Simulation summary

## La5O2NS4 (space group C2/m)
r2SCAN results
strongest Raman line: 250 cm-1
strongest Raman line percent of area: 14
strongest Raman line efficiency: 210 ×10⁻⁹ per cm per sr
total Raman efficiency: 1500 ×10⁻⁹ per cm per sr
mean electronic permittivity: 5.92

## Pr4O4Se3 (space group Amm2)
r2SCAN results
strongest Raman line: 212 cm-1
strongest Raman line percent of area: 76
strongest Raman line efficiency: 160000 ×10⁻⁹ per cm per sr
total Raman efficiency: 210000 ×10⁻⁹ per cm per sr
mean electronic permittivity: 7.17

## MgCdSeS (space group R3m)
r2SCAN+rVV10 and r2SCAN results
strongest Raman line: 55 cm-1
strongest Raman line percent of area: 70
strongest Raman line efficiency: 430 ×10⁻⁹ per cm per sr
total Raman efficiency: 610 ×10⁻⁹ per cm per sr
mean electronic permittivity: 4.93

## calcium aluminum niobium oxide Ca2AlNbO6 (space group P2_1/c)
r2SCAN results
strongest Raman line: 831 cm-1
strongest Raman line percent of area: 46
strongest Raman line efficiency: 260 ×10⁻⁹ per cm per sr
total Raman efficiency: 570 ×10⁻⁹ per cm per sr
mean electronic permittivity: 4.24

## barium indium oxide Ba2In2O5 (space group Ima2)
r2SCAN results
strongest Raman line: 590 cm-1
strongest Raman line percent of area: 54
strongest Raman line efficiency: 460 ×10⁻⁹ per cm per sr
total Raman efficiency: 850 ×10⁻⁹ per cm per sr
mean electronic permittivity: 4.16

## PrAl3(BO3)4 (space group C2/c)
r2SCAN results
strongest Raman line: 1029 cm-1
strongest Raman line percent of area: 17
strongest Raman line efficiency: 11 ×10⁻⁹ per cm per sr
total Raman efficiency: 64 ×10⁻⁹ per cm per sr
mean electronic permittivity: 3.13

## Ba4BiPO (space group I4mm)
r2SCAN+rVV10 and r2SCAN results
strongest Raman line: 72 cm-1
strongest Raman line percent of area: 37
strongest Raman line efficiency: 1400 ×10⁻⁹ per cm per sr
total Raman efficiency: 3600 ×10⁻⁹ per cm per sr
mean electronic permittivity: 8.02

## strontium calcium hafnium oxide Sr3CaHf4O12 (space group Pm)
r2SCAN results
strongest Raman line: 424 cm-1
strongest Raman line percent of area: 14
strongest Raman line efficiency: 18 ×10⁻⁹ per cm per sr
total Raman efficiency: 130 ×10⁻⁹ per cm per sr
mean electronic permittivity: 4.08

## lanthanum yttrium oxide La3YO6 (space group Ia-3)
r2SCAN results
strongest Raman line: 309 cm-1
strongest Raman line percent of area: 48
strongest Raman line efficiency: 240 ×10⁻⁹ per cm per sr
total Raman efficiency: 500 ×10⁻⁹ per cm per sr
mean electronic permittivity: 3.96

## Ag3TaTe2Se2 (space group Cmm2)
r2SCAN+rVV10 and r2SCAN results
strongest Raman line: 182 cm-1
strongest Raman line percent of area: 21
strongest Raman line efficiency: 1000 ×10⁻⁹ per cm per sr
total Raman efficiency: 4900 ×10⁻⁹ per cm per sr
mean electronic permittivity: 5.98

## K5La4Si4O16F (space group I-4)
r2SCAN results
strongest Raman line: 238 cm-1
strongest Raman line percent of area: 17
strongest Raman line efficiency: 32 ×10⁻⁹ per cm per sr
total Raman efficiency: 190 ×10⁻⁹ per cm per sr
mean electronic permittivity: 3.11

## Y2Si2O7 (space group P21/m)
r2SCAN results
strongest Raman line: 927 cm-1
strongest Raman line percent of area: 15
strongest Raman line efficiency: 21 ×10⁻⁹ per cm per sr
total Raman efficiency: 140 ×10⁻⁹ per cm per sr
mean electronic permittivity: 3.08

## Ba4As2S (space group I-42d)
r2SCAN+rVV10 and r2SCAN results
strongest Raman line: 116 cm-1
strongest Raman line percent of area: 39
strongest Raman line efficiency: 1800 ×10⁻⁹ per cm per sr
total Raman efficiency: 4600 ×10⁻⁹ per cm per sr
mean electronic permittivity: 7.48

## wurtsalt ZnZrN2
r2SCAN results
strongest Raman line: 478 cm-1
strongest Raman line percent of area: 46
strongest Raman line efficiency: 570 ×10⁻⁹ per cm per sr
total Raman efficiency: 1300 ×10⁻⁹ per cm per sr
mean electronic permittivity: 7.95

## Al2SiO5 (space group Pnnm)
r2SCAN results
strongest Raman line: 917 cm-1
strongest Raman line percent of area: 23
strongest Raman line efficiency: 8.0 ×10⁻⁹ per cm per sr
total Raman efficiency: 34 ×10⁻⁹ per cm per sr
mean electronic permittivity: 2.66

## layered perovskite Sr2Nb2O7 (space group Cmc2_1)
r2SCAN results
strongest Raman line: 56 cm-1
strongest Raman line percent of area: 15
strongest Raman line efficiency: 370 ×10⁻⁹ per cm per sr
total Raman efficiency: 2500 ×10⁻⁹ per cm per sr
mean electronic permittivity: 4.36

## CuAlSeS (space group Cc)
r2SCAN results
strongest Raman line: 258 cm-1
strongest Raman line percent of area: 50
strongest Raman line efficiency: 1200 ×10⁻⁹ per cm per sr
total Raman efficiency: 2400 ×10⁻⁹ per cm per sr
mean electronic permittivity: 6.47

## GeSbF5 (space group P1)
r2SCAN+rVV10 and r2SCAN results
strongest Raman line: 485 cm-1
strongest Raman line percent of area: 12
strongest Raman line efficiency: 43 ×10⁻⁹ per cm per sr
total Raman efficiency: 370 ×10⁻⁹ per cm per sr
mean electronic permittivity: 2.81

## Na4Al3Ge3O12Br (space group P-43n)
r2SCAN results
strongest Raman line: 456 cm-1
strongest Raman line percent of area: 49
strongest Raman line efficiency: 44 ×10⁻⁹ per cm per sr
total Raman efficiency: 90 ×10⁻⁹ per cm per sr
mean electronic permittivity: 2.38

## 6H-perovskite Ba3ZnSb2O9
r2SCAN results
strongest Raman line: 754 cm-1
strongest Raman line percent of area: 54
strongest Raman line efficiency: 370 ×10⁻⁹ per cm per sr
total Raman efficiency: 690 ×10⁻⁹ per cm per sr
mean electronic permittivity: 3.96

## Mg2HgZnS4 (space group I-42m)
r2SCAN results
strongest Raman line: 50 cm-1
strongest Raman line percent of area: 31
strongest Raman line efficiency: 470 ×10⁻⁹ per cm per sr
total Raman efficiency: 1500 ×10⁻⁹ per cm per sr
mean electronic permittivity: 5.08

## zinc beryllium sulfide ZnBeS2 (space group Pna2_1)
r2SCAN results
strongest Raman line: 320 cm-1
strongest Raman line percent of area: 33
strongest Raman line efficiency: 79 ×10⁻⁹ per cm per sr
total Raman efficiency: 240 ×10⁻⁹ per cm per sr
mean electronic permittivity: 5.22

## Ag2B2Se3S (space group C2)
r2SCAN results
strongest Raman line: 309 cm-1
strongest Raman line percent of area: 14
strongest Raman line efficiency: 400 ×10⁻⁹ per cm per sr
total Raman efficiency: 2800 ×10⁻⁹ per cm per sr
mean electronic permittivity: 7.92

## CsBrO3 (space group R3m)
r2SCAN results
strongest Raman line: 802 cm-1
strongest Raman line percent of area: 46
strongest Raman line efficiency: 230 ×10⁻⁹ per cm per sr
total Raman efficiency: 510 ×10⁻⁹ per cm per sr
mean electronic permittivity: 2.72